Calculated properties

Formula; Symmetry; Functional; Result
CaPt₂Au₄; I4/mmm; r2SCAN meta-GGA; "volume-specific absorption cross-section σ_abs/V of a small sphere in H₂O (400–700 nm) 20 μm²/μm³; volume-specific absorption cross-section σ_abs/V of a small sphere in H₂O (700–1350 nm) 4.8 μm²/μm³"
Co₂Ni₃Pt₃; Immm; r2SCAN meta-GGA; "Co–Ni nearest-neighbor distance 2.53 Å; Co–Pt nearest-neighbor distance 2.54 Å; Ni–Pt nearest-neighbor distance 2.59 Å"
C16H13FN2O6; P21; r²SCAN+rVV10; mean atomic volume 9.3 Å^3/atom
calcium fluoride (CaF₂); Pnma; r²SCAN+SOC; "valence-band spin splitting 0.00 meV; valence-band spin-splitting constant 0.00 eV Å; conduction band spin-splitting energy 0.00 meV; spin-splitting parameter α of the conduction band 0.00 eV Å"
Mn₂FeAl; Imm2; r2SCAN meta-GGA; largest local spin moment inside an integration sphere 3.22 μ_B
TmMgGa; P-62m; r2SCAN meta-GGA; "ε′(633 nm) -2.7; ε″(633 nm) 31"
NiIr₃Ga₄; I4/mmm; r2SCAN meta-GGA; "mean Ni Bader volume 11.7 Å^3; mean Ir Bader volume 18.4 Å^3; mean Ga Bader volume 10.4 Å^3"
CaPd₄Cu₂; I4/mmm; r2SCAN meta-GGA; "ε″ (interband, 0.5 eV) 51; ε″ (interband, 0.75 eV) 48; ε″ (interband, 1 eV) 36; ε″ (interband, 1.25 eV) 23; ε″ (interband, 1.5 eV) 18; ε″ (interband, 2 eV) 15"